Task: estimate the r²SCAN result for lithium indium ditelluride (P4/mmm, no. 123) (remark: doubtful: it includes the strain energy of another functional's geometry).
Answer: energy per atom referenced to the R-3m atomic arrangement 69.45 meV/atom

Q: What does GGA-PBEsol give for lithium nickelate (P4/mmm, no. 123) (remark: doubtful)?
A: The energy per atom referenced to the R-3m atomic arrangement is 146.6 meV/atom.

Q: What does GGA-PBE give for ZrTaC$_{2}$ (Imma, no. 74) (remark: doubtful: it includes the strain energy of another functional's geometry)?
A: The energy per atom referenced to the R-3m atomic arrangement is 20.67 meV/atom.

Q: What does EAM (force field) give for PtPd (Fd-3m, no. 227)?
A: The energy per atom referenced to the R-3m atomic arrangement is 0.935 meV/atom.

Task: estimate the WC result for Zr$_{2}$CN (P4/mmm, no. 123) (remark: doubtful: it includes the strain energy of another functional's geometry).
Answer: energy per atom referenced to the R-3m atomic arrangement -3.169 meV/atom

Q: What does PBE+D3 give for NaBiSe$_{2}$ (P4/mmm, no. 123)?
A: The energy per atom referenced to the R-3m atomic arrangement is 111.3 meV/atom.

Q: What does GGA-PBEsol give for RhCo (Fd-3m) (remark: doubtful)?
A: The energy per atom referenced to the R-3m atomic arrangement is -8.353 meV/atom.

Task: estimate the PBE0 result for ScGaN2 (Fd-3m) (remark: doubtful: it includes the strain energy of another functional's geometry).
Answer: energy per atom referenced to the R-3m atomic arrangement 4.819 meV/atom